When Ru substituting for Li in ferroelectric LiTaO3 (R3c) (1 in 8) is calculated with HSE (remark: doubtful), the total spin magnetic moment of the cell is 0.250 Bohr magnetons and the highest spin moment of any atom is 0.038 Bohr magnetons.

We ran GGA-PBEsol on Zr substituting for Al in Al₂BaO₄ (P6₃22) (1 in 12) and found that its total spin magnetic moment of the cell is 1 Bohr magnetons and its highest spin moment of any atom is 0.053 Bohr magnetons.

We ran rVV10 on a neutral Hf interstitial in ordered HfSnS₂.₅Se₁.₅ (P3m1) (48-atom cell) (remark: doubtful) and found that its total spin magnetic moment of the cell is 0.409 Bohr magnetons and its highest spin moment of any atom is 0.032 Bohr magnetons.

We ran DFT-LDA on the neutral In vacancy (site 1 of 2) in ordered In₀.₄Ga₀.₆P₀.₂Sb₀.₈ (Cm) (30-atom cell) (remark: doubtful) and found that its total spin magnetic moment of the cell is 0.000 Bohr magnetons and its highest spin moment of any atom is 0.000 Bohr magnetons.

We ran r2SCAN+rVV10 on Mn substituting for Fe in FeB₄O₇ (Cmcm) (1 in 4) and found that its total spin magnetic moment of the cell is 17 Bohr magnetons and its highest spin moment of any atom is 4.336 Bohr magnetons.

When S substituting for Br (site 2 of 2) in Cs₄HClBr₂ (P2/m) (1 in 8) is calculated with GGA-PBEsol, the total spin magnetic moment of the cell is 1 Bohr magnetons and the highest spin moment of any atom is 0.464 Bohr magnetons.

We ran B3PW91 on the neutral I vacancy (site 2 of 2) in InGeI₃ (Cmcm) (30-atom cell) (remark: doubtful) and found that its total spin magnetic moment of the cell is 1 Bohr magnetons.

We ran r²SCAN on a neutral Si-on-Mn antisite (14-fold site) in MnFeSi (P3m1) (36-atom cell) (remark: not the ground state; doubtful: the moment doesn't fit the electron count, so bands are partly filled on this k-mesh) and found that its total spin magnetic moment of the cell is 9.27 Bohr magnetons and its highest spin moment of any atom is 2.755 Bohr magnetons.

When P substituting for Te (site 1 of 3) in Cd₅MgTe₆ (P4̄m2) (1 in 12) is calculated with r2SCAN+D4 (remark: doubtful), the total spin magnetic moment of the cell is 0.430 Bohr magnetons and the highest spin moment of any atom is 0.074 Bohr magnetons.

We ran LDA+U on the neutral F vacancy (site 2 of 2) in RbH₄VO₂F₄ (C2/c) (24-atom cell) and found that its total spin magnetic moment of the cell is 5 Bohr magnetons and its highest spin moment of any atom is 2.600 Bohr magnetons.

We ran r²SCAN on a neutral Sr interstitial in CoRhSrO₆ (P312) (27-atom cell) and found that its total spin magnetic moment of the cell is 3.976 Bohr magnetons and its highest spin moment of any atom is 0.756 Bohr magnetons.

When W substituting for Ta in K4Ta3NbO12 (Im-3m) (1 in 6) is calculated with vdW-DF-cx (remark: doubtful), the total spin magnetic moment of the cell is 0.001 Bohr magnetons and the highest spin moment of any atom is 0.000 Bohr magnetons.

We ran vdW-DF-cx on Al substituting for In in D019 InNi₃ (1 in 6) (remark: doubtful) and found that its total spin magnetic moment of the cell is 2.577 Bohr magnetons.

We ran r²SCAN on Gd substituting for Ti in tausonite (TiSrO₃) (1 in 8) and found that its total spin magnetic moment of the cell is 6 Bohr magnetons and its highest spin moment of any atom is 6.531 Bohr magnetons.

We ran rSCAN on the neutral Ta vacancy in Ta₂BaO₆ (P4/mmm) (36-atom cell) and found that its total spin magnetic moment of the cell is 4.926 Bohr magnetons and its highest spin moment of any atom is 1.338 Bohr magnetons.

We ran r²SCAN on Re substituting for Si in ZnCu₂SiS₄ (Pmn2₁) (1 in 4) and found that its total spin magnetic moment of the cell is 1 Bohr magnetons and its highest spin moment of any atom is 0.483 Bohr magnetons.

We ran PBEsol+U on Pb substituting for vanadium in ilmenite-type VCuO₃ (R3̄) (1 in 8) and found that its total spin magnetic moment of the cell is 1 Bohr magnetons and its highest spin moment of any atom is 0.308 Bohr magnetons.

When the neutral Zn vacancy (site 4 of 4) in ordered Mg₀.₁₂₅Zn₀.₈₇₅O (C2) (32-atom cell) is calculated with rev-vdW-DF2 (remark: doubtful: the moment doesn't fit the electron count, so bands are partly filled on this k-mesh), the total spin magnetic moment of the cell is 1.799 Bohr magnetons and the highest spin moment of any atom is 0.233 Bohr magnetons.

We ran GGA-PBEsol on the neutral Ga vacancy (site 5 of 5) in AlGa₅InSb₇ (Cm) (42-atom cell) (remark: doubtful: the moment doesn't fit the electron count, so bands are partly filled on this k-mesh) and found that its total spin magnetic moment of the cell is 0.569 Bohr magnetons and its highest spin moment of any atom is 0.057 Bohr magnetons.

We ran r2SCAN+rVV10 on As substituting for O (site 3 of 4) in Na₂H₂Ni₃P₂O₁₀ (P1̄) (1 in 20) (remark: doubtful: the run may have ended in a false, metastable or unconverged electronic or spin state) and found that its total spin magnetic moment of the cell is 13 Bohr magnetons and its highest spin moment of any atom is 1.698 Bohr magnetons.

We ran r²SCAN on In substituting for vanadium in monoclinic VLaO₄ (1 in 4) and found that its total spin magnetic moment of the cell is 2 Bohr magnetons and its highest spin moment of any atom is 0.886 Bohr magnetons.

When the neutral Mg vacancy in Ac₂MgO₄ (I4/mmm) (35-atom cell) is calculated with MS-PBEl, the total spin magnetic moment of the cell is 2 Bohr magnetons and the highest spin moment of any atom is 0.277 Bohr magnetons.

We ran r²SCAN on Se substituting for Br in NiCs₂BrCl₅ (I4mm) (1 in 4) (remark: doubtful: the moment doesn't fit the electron count, so bands are partly filled on this k-mesh) and found that its total spin magnetic moment of the cell is 1.712 Bohr magnetons and its highest spin moment of any atom is 0.761 Bohr magnetons.

We ran r²SCAN on a neutral Cu interstitial in VBaKF₆ (P3m1) (27-atom cell) and found that its total spin magnetic moment of the cell is 7 Bohr magnetons and its highest spin moment of any atom is 2.020 Bohr magnetons.